triclinic C6H16CoN10O8 (P-1), +3.6% biaxial strain in the (001) plane, other dimensions held | r2SCAN0 | calculated band gap 6.43 eV
TiMo5NiPt (Pmm2), on the lattice of TiTa5NiPt | HSE06 | calculated band gap 0.00 eV
rhombohedral HfW3C2N2 (R-3m), on the lattice of HfTi3C2N2 | r2SCAN | calculated band gap 0.00 eV
monoclinic ZnBe2S3 (Cc) | optB86b-vdW | calculated band gap 3.13 eV
triclinic Cu4P3Se4 (P-1) | r2SCAN | calculated band gap 1.07 eV
ZrTi6C2N5 (Cm), -1% uniaxial strain along [010] | LDA | calculated band gap 0.00 eV
orthorhombic ScIn2S4 (Imma), +4.5% shear strain between [100] and [001] | PBEsol | calculated band gap 0.00 eV
CdI2-type hafnium(IV) telluride | HSE06 | calculated band gap 0.00 eV
Cr3Pt7 (C2/m) | PBEsol+DMFT | calculated band gap 0.00 eV
LaAlGeN2O2 (P3m1) | B3PW91 | calculated band gap 2.22 eV
tetragonal Rb2HfClBr5 (I4mm) | r2SCAN | calculated band gap 3.60 eV
monoclinic C6H4BrNO (P2_1/c), at 6 GPa | SCAN0 | calculated band gap 4.65 eV